hybrid DFT (HSE06) predicts that C substituting for S (4-fold site) in Mo3S4 (R-3) (1 in 16) (remark: doubtful: it includes the strain energy of another functional's geometry) has a substitutional energy of 3.13 eV.
DFT (r2SCAN) predicts that orthorhombic FePt2Zr5 (Pbam, orthorhombic) has a density of states N(E) averaged over approximately E_F ± 0.4 eV of 0.848 states/eV per atom.
vdW-DF3-opt2 predicts that trigonal C3N4Nb4W3 (P3m1, trigonal) has a density of states N(E) averaged over approximately E_F ± 0.4 eV of 0.196 states/eV per atom.
BEEF-vdW predicts that orthorhombic AuBaScTe3 (Cmcm, orthorhombic) has a calculated E_g of 0.28 eV.
rVV10 gives a Ga_Mg center in trigonal Ca2MgO3 (P-3m1, trigonal) (substituted fraction x = 1/4) (remark: doubtful: it includes the strain energy of another functional's geometry) a substitutional energy of 3.83 eV.
DFT (r2SCAN) gives a neutral O_i center in tetragonal NaRbSe (P4/nmm, tetragonal) (24-atom host supercell, chemical potentials taken from the elemental phases) a formation energy E_f of -0.99 eV.
DFT-PBEsol gives a Mn_Zn center (12-fold site) in cubic NTi3Zn3 (Fd-3m, cubic) (substituted fraction x = 1/12) a density of states N(E) averaged over approximately E_F ± 0.4 eV of 0.700 states/eV per atom, a DOS spin polarization near E_F of -1.68 %, a total spin moment per cell of 1.681 μ_B and a largest local spin magnetic moment μ_spin of 1.729 μ_B.
DFT (r2SCAN) predicts that a C_N center (next to 4 Hf, 1 Nb and 1 W) in tetragonal HfN2Nb2W (P4mm, tetragonal) (substituted fraction x = 1/8) has a density of states N(E) averaged over approximately E_F ± 0.4 eV of 0.629 states/eV per atom.
BEEF-vdW predicts that the hexagonal B4HfZr(11-20) surface (P6/mmm, hexagonal) (thickness t = 9.4 Å) (remark: doubtful: it includes the strain energy of another functional's geometry) has an E_surf of 3.72 J m-2.
MACE-MPA-0 (machine-learned potential) predicts that tetragonal Al2CuPt3Ru (I4mm, tetragonal) has an E_mix (ref. RuCu4Al2 and RuPt4Al2, both I4mm) of -108.7 meV/atom.
hybrid DFT (HSE06) gives a neutral V_Zn center in orthorhombic HgPbTe4Zn2 (Pmm2, orthorhombic) (32-atom host supercell) a calculated maximum gap around the Fermi energy of 1.152 eV.
r2SCAN+D3(BJ)-ATM gives orthorhombic AuGaZr (Pnma, orthorhombic) a ΔE_f of -0.68 eV/atom.
DFT (r2SCAN) gives a S_As center (next to 1 Al and 3 Ga) in triclinic Al2AsGa2N3 (P1, triclinic) (substituted fraction x = 1/4) a unit-cell parameter a of 3.311 Å, a lattice parameter b of 5.851 Å, a c-axis length of 11.40 Å, a mean dopant–neighbour distance over the 4 closest atoms of 2.272 Å and a ΔV_atom/V_atom of -0.997 %.
SevenNet-l3i5+D3(BJ) (machine-learned potential) gives rhombohedral Mo4SSe7 (R3m, rhombohedral) a V/N of 19.5 Å³/atom.
DFT-PBEsol gives a (0001)-oriented film of Au2Pt3 (thickness ≈ 12 Å, indexed as {111} in the underlying cubic cell, Cu substituted for the outermost Pt) a density of states N(E) averaged over approximately E_F ± 0.2 eV of 0.366 states/eV per atom.
DFT (r2SCAN) predicts that the (010) surface of HfZr3S6 (C2/m) (5.3 Å film) has a mean nearest-neighbour (NN) spacing of 2.527 Å, a height difference between the highest and lowest nuclei in the film of 3.695 Å and a separation of the closest pair of atoms of 2.512 Å.